DFT results

Mo6 Ta1 V1 (#123) by r²SCAN -> interband part of Im ε(ω) at a photon energy of 0.5 eV 51, interband part of Im ε(ω) at a photon energy of 0.75 eV 30, interband part of Im ε(ω) at a photon energy of 1 eV 38, interband part of Im ε(ω) at a photon energy of 1.25 eV 37, interband part of Im ε(ω) at a photon energy of 1.5 eV 34, interband part of Im ε(ω) at a photon energy of 2 eV 28
Mo3 Rh5 (#38) by r²SCAN -> interband part of Im ε(ω) at a photon energy of 3 eV 32, interband part of Im ε(ω) at a photon energy of 5 eV 11
Ti2PtCu (I4/mmm) by r²SCAN -> interband part of Im ε(ω) at a photon energy of 0.5 eV 88, interband part of Im ε(ω) at a photon energy of 0.75 eV 40, interband part of Im ε(ω) at a photon energy of 1 eV 34, interband part of Im ε(ω) at a photon energy of 1.25 eV 27, interband part of Im ε(ω) at a photon energy of 1.5 eV 20, interband part of Im ε(ω) at a photon energy of 2 eV 14
Ga3 Sc2 Zn2 (#63) by r²SCAN -> interband part of Im ε(ω) at a photon energy of 0.5 eV 29, interband part of Im ε(ω) at a photon energy of 0.75 eV 29, interband part of Im ε(ω) at a photon energy of 1 eV 39, interband part of Im ε(ω) at a photon energy of 1.25 eV 29, interband part of Im ε(ω) at a photon energy of 1.5 eV 27, interband part of Im ε(ω) at a photon energy of 2 eV 26
CaAu2Ga5 (Immm) by r²SCAN -> interband part of Im ε(ω) at a photon energy of 0.5 eV 78, interband part of Im ε(ω) at a photon energy of 0.75 eV 46, interband part of Im ε(ω) at a photon energy of 1 eV 46, interband part of Im ε(ω) at a photon energy of 1.25 eV 38, interband part of Im ε(ω) at a photon energy of 1.5 eV 46, interband part of Im ε(ω) at a photon energy of 2 eV 30
RhCuB (Fdd2) by r²SCAN -> interband part of Im ε(ω) at a photon energy of 0.5 eV 75, interband part of Im ε(ω) at a photon energy of 0.75 eV 52, interband part of Im ε(ω) at a photon energy of 1 eV 27, interband part of Im ε(ω) at a photon energy of 1.25 eV 20, interband part of Im ε(ω) at a photon energy of 1.5 eV 21, interband part of Im ε(ω) at a photon energy of 2 eV 18
Ca1 Cu2 Mg3 (#191) by r²SCAN -> interband part of Im ε(ω) at a photon energy of 3 eV 5.2, interband part of Im ε(ω) at a photon energy of 5 eV 3.0
ScMg2Hf (P4mm) by r²SCAN -> interband part of Im ε(ω) at a photon energy of 3 eV 12, interband part of Im ε(ω) at a photon energy of 5 eV 3.4